formula & symmetry & system & method & remark & result \\
\hline
IGZO (InGaZnO₄) & #10 & O-site P (P_O), Ga and Zn ordered in rows, charge +2, spin 1/2, on the O site with 2 Ga and 2 Zn at a mean 2.03 Å, about C1 symmetry, nucleus: In with 6 O at 2.06 to 2.38 Å, 3.06 Å from the atom with the most spin & HSE06 & this charge is never the stable one & ¹¹⁵In nuclear quadrupole coupling constant 211 MHz; asymmetry of the EFG tensor 0.86; integrated spin magnetization in the atom's Voronoi volume 0.006 electrons; N_s↑ − N_s↓ in the atom's PAW sphere 0.003 electrons; local p-channel spin population (PAW-sphere projection) 0.003 electrons; N_d↑ − N_d↓ in the atom's PAW sphere 0.003 electrons \\
bixbyite indium(III) oxide & - & native O interstitial (Oᵢ), charge -1, spin 1/2, about C1 symmetry, nucleus: In with 7 O at 2.14 to 2.38 Å, 2.38 Å from the atom with the most spin & DD-PBE0 on HSE06 geometries & this charge is never the stable one & ¹¹⁵In nuclear quadrupole coupling constant 165 MHz; integrated spin magnetization in the atom's Voronoi volume 0.001 electrons \\